Simulation summary

compound	space group	method	result	experiment
SnC	P-6m2	DFT-LDA	E_f 1.6 eV/atom	-
MgZnO2	P-4m2	GW (G0W0@PBE)	calculated energy band gap 3.6 eV	Mg0.5Zn0.5O (alloy): band gap = 4.5 eV (film)